Simulation summary

Calculations on Ga₄TeSe₂S [R3m] (+1.5% equibiaxial strain in (0001)) with PBE+D3(BJ) yield a volume of 25.4 A^3/atom.
Calculations on InAl₂Y₃N₆ [P31m] with DFT-LDA yield an average electron effective mass of 0.24 m_0.
Calculations on VPt2Se6 [C2/m] (-4.5% biaxial strain in the (001) plane) with r²SCAN+rVV10 yield a net magnetization of 0.15 Bohr magnetons per atom.
Calculations on lutetium niobate [P4̄m2] with PET-OMat-S (machine-learned potential) yield a volume of 11.4 A^3/atom.
Calculations on GaAlNP [P3m1] (-1% biaxial strain in the (0001) plane) with DFT-LDA (remark: without LO-TO splitting) yield a maximum zone-center phonon frequency (no LO-TO splitting) of 707 1/cm.
Calculations on barium oxide [P4/nmm] with DFT-LDA yield a calculated electronic band gap of 3.31 eV. In experiments on BaO (Fm-3m), the band gap is 3.9 eV.
With r²SCAN, we obtain for FeLa₂O₄ [Cmce] a largest atomic spin magnetic moment of 3.520 μB.
With GGA-PBEsol, we obtain for SbAuNAs [R3m] (under 3 GPa) a volume of 19.9 A^3/atom.
With GGA-PBEsol, we obtain for Mg₄S₃Te [Pm] (ε_[010] = +1.5%, uniaxial) an energy relative to the unstrained structure of 0.742 meV atom⁻¹ and a σ (uniaxial, tension positive) of 0.634 GPa.
With GGA-PBEsol, we obtain for Sn₃Ge₄Si₃ [Cm] a N(E) within ~0.2 eV of EF of 0.074 states/eV per atom.
With DFT-LDA, we obtain for CoMnCl₂Br₂ [C2/m] (remark: not the ground state) an E_form of -0.94 eV atom⁻¹.
Calculations on Li8HfO6 [R-3] (+1.2% biaxial strain in the (0001) plane) with PET-OMAD-S (machine-learned potential) yield a volume of 8.9 A^3/atom.